Simulation summary

BeZnSi2As4 (C2)
functional: MACE-MPA-0 (machine-learned potential)
volume: 20.9 Å³/atom

Cd3SbCl3 (Pm)
functional: PBEsol
calculated band gap: 0.53 eV

strontium trisulfide (Aea2, orthorhombic), -2.4% equibiaxial strain in (001)
functional: HSE06
longest distance from Sr to its first shell of neighbours: 3.594 Å
strain normal to the (001) plane: 3.365 %

LuZnF$_5$ (C2/c, monoclinic)
functional: r2SCAN
formation energy: -3.58 eV/atom

SmIr$_3$B (Pm$\bar{3}$m, cubic), (001) in-plane biaxial strain of +1.5%, no out-of-plane cell relaxation
functional: r2SCAN
density of states within about 0.2 eV of the Fermi level: 1.720 states/eV per atom
spin polarisation near the Fermi level: 68.63 %
largest spin moment on one atom: 5.057 μB
energy relative to the unstrained cell: 10.83 meV/atom
mean in-plane stress, positive in tension: 7.359 GPa

Ta$_5$W$_4$Ru (P4/mmm, tetragonal)
functional: N12
volume: 16.4 Å³/atom

Ca4MgTe4S (Immm)
functional: PBEsol
volume: 28.5 Å³/atom

RuAsSe (P2$_1$, monoclinic)
functional: DD-RSH-CAM
calculated band gap: 1.50 eV

WAlO$_4$ (C2/m, monoclinic)
functional: HSE06
calculated band gap: 2.36 eV

ThFe$_2$Si$_2$ (I4/mmm, tetragonal), uniaxially strained by -1.2% along [100]
functional: PBEsol
lowest optical phonon at the zone centre (negative if imaginary): 134.6 cm⁻¹

Ni$_6$AgAu (P4/mmm, tetragonal), NSP calculation
functional: rVV10+SOC
calculated band gap: 0.00 eV

NbTiMoSe6 (P3m1)
functional: rVV10
volume: 22.1 Å³/atom